Formula; Functional; Remark; Result
a single Rh adatom on two layers of pseudomorphic Rh on Cu(111); transition-state theory on RPBE; "not checked against measurements; the adatom is partly embedded, or the surface buckles under it; probably depends on the cell's size; the added element's arrangement is assumed; the prefactor is assumed, and may be tenfold off; only a scale, as the barrier is under 3 kT"; "rate per path of hopping in the second easiest direction (250 °C) 8.1e+11 s⁻¹; rate per path of hopping in the second easiest direction (400 °C) 1.9e+12 s⁻¹"
In/W(100) (single adatom); transition-state theory on RPBE with r2SCAN+rVV10's prefactor; the same calculation in r2SCAN+rVV10 missed its lab check on barriers; "rate per path of hopping in the second easiest direction (25 °C) 0.0042 s⁻¹; rate per path of hopping in the second easiest direction (100 °C) 4.2 s⁻¹; rate per path of hopping in the second easiest direction (250 °C) 11000 s⁻¹; rate per path of hopping in the second easiest direction (400 °C) 910000 s⁻¹"